Computed values

Within DFT-r2SCAN, an O atom (bonded to 2 Ga and 2 Zn; 3.94 Å from the defect) at interstitial H (charge -1; as H on metal; nearest metals Ga at 1.6 Å, Zn at 2.1 Å, In at 2.8 Å, Zn at 3.0 Å and Zn at 3.2 Å) in amorphous In-Ga-Zn oxide (In:Ga:Zn = 1:2:1) (remark: not checked against measurements; a learned potential made the glass; usually not the lowest form at this charge; without the cell's charged background, about 0.2 eV higher per unit of positive charge; with the core hole its sign may differ) is found to have an initial-state O 1s binding-energy shift (relative to its element's mean in the defect-free film) of 0.13 eV and an initial-state O 1s binding-energy shift (relative to the same atom without the defect) of -0.20 eV.
Within DFT-r2SCAN, an O atom (bonded to 3 Ga; 3.63 Å from the defect) at an O vacancy (charge +2; the missing O was bonded to 4 Ga; nearest metals Ga at 2.0 Å, Ga at 2.1 Å, Ga at 2.3 Å, Ga at 2.4 Å and Ga at 3.6 Å) in amorphous Ga-Zn oxide (Ga:Zn = 5:1) (remark: not checked against measurements; a learned potential made the glass; without the cell's charged background, about 0.2 eV higher per unit of positive charge; with the core hole its sign may differ) is found to have an initial-state O 1s binding-energy shift (relative to its element's mean in the defect-free film) of -0.15 eV and an initial-state O 1s binding-energy shift (relative to the same atom without the defect) of -0.55 eV.